DFT results

* tetragonal Al1 La6 Mg1 [#123], substitutional Au on the Mg site, 1 in every 4 substituted: PBEsol density of states within about 0.4 eV of the Fermi level 1.262 states/eV per atom
* hexagonal Mo1 Se4 W1 [#187], neutral Li interstitial defect, 24-atom supercell, elemental reference states: r2SCAN (remark: doubtful: it includes the strain energy of another functional's geometry) formation energy -0.35 eV
* tetragonal Ag3 In1 (1 0 0) surface [#139], 4.2-Å-thick slab: PBE mean distance to the nearest neighbour 2.914 Å, distance between the film's outermost nuclei 2.518 Å, shortest distance between two atoms 2.890 Å
* Ni2PI [Pmn21]: PBE lattice constant a 3.493 Å, lattice constant b 6.847 Å, lattice constant c 6.236 Å, density 6.129 g/cm³, mean distance to the nearest neighbour 2.308 Å, shortest distance between two atoms 2.206 Å